## simple cubic silicon, -1% (111) biaxial strain
DFT-PBEsol results
D(E) averaged from about 0.2 eV below to about 0.2 eV above EF: 0.415 states/eV per atom
avg. Fermi velocity vF: 13.04 10⁵ m/s
energy difference ΔE with respect to the unstrained lattice: 1.371 meV per atom
average in-plane stress (σxx + σyy)/2 (tensile > 0): -1.094 GPa

## Al2GaAs3 (space group I-4m2), +1% biaxial strain in the (110) plane
SCAN results
computed lowest direct bandgap: 1.524 eV

## hexagonal ScNbSe2Te2 (space group P-6m2)
rev-vdW-DF2 results
average volume per atom: 25.7 Å³ per atom

## tetragonal K3MgMn2F9 (space group P4/mmm)
PBE+U results
maximum atom-resolved spin moment: 4.670 μ_B

## Pt2Si (space group P63/mmc)
DFT-PBE results
crystallographic density Dx: 15.25 g/cm^3
average nearest-neighbor distance ⟨dNN⟩: 2.516 Å
lattice parameter a: 4.082 Å
unit cell dimension c: 6.313 Å
average Pt-site bond length (first coordination sphere): 2.789 Å
experiment: Pt2Si (α, ZrH2 type, I4/mmm): density 15.196 g/cm³ (at 34 at.% Si, X-ray density)

## trigonal SrHg2As2 (space group P-3m1)
DFT-PBEsol results
average volume per atom: 25.5 Å³ per atom

## trigonal CuAgInSn (space group P3m1)
DFT-PBEsol results
lattice parameter a: 4.270 Å
unit cell dimension c: 5.254 Å
crystallographic density Dx: 8.106 g/cm^3
average nearest-neighbor distance ⟨dNN⟩: 2.609 Å
shortest Cu–X distance (X in the first shell): 2.581 Å
d_max from Cu to its first coordination shell: 2.682 Å

## monoclinic Ga5ScN6 (space group Cm)
GFN1-xTB (tight binding) results
wavenumber of the lowest-lying optical phonon at the Brillouin zone centre (negative if imaginary): 71.42 cm^-1